First-principles data

Li9Ge2B in P6/mmm by r2SCAN → crystallographic density Dx 2.21 g/cm3, energy above the convex hull of competing phases 196 meV atom⁻¹, E_coh per atom 2.47 eV atom⁻¹, Fermi-level density of states 0.14 per eV per atom
tetragonal NiLiF4 in I41md, tetragonal by r2SCAN → formation enthalpy -2.39 eV atom⁻¹
triclinic CoY6I10 in P-1, triclinic by r2SCAN+U+rVV10 → formation enthalpy -1.32 eV atom⁻¹
tetragonal SnNa4Se4 in P-421c, tetragonal by r2SCAN+rVV10 → bulk modulus 25 GPa
trigonal SrBaAsI in P-3m1, trigonal by r2SCAN → formation enthalpy -1.72 eV atom⁻¹
monoclinic Li17Mn7O25Se in Cm, monoclinic by r2SCAN+U → volume per atom 8.4 Å^3/atom
hexagonal AgCsBr3 in P63/mmc, hexagonal by r2SCAN → formation enthalpy -1.08 eV atom⁻¹
orthorhombic MoAlFeO4 in Imma, orthorhombic by r2SCAN+U → formation enthalpy -2.31 eV atom⁻¹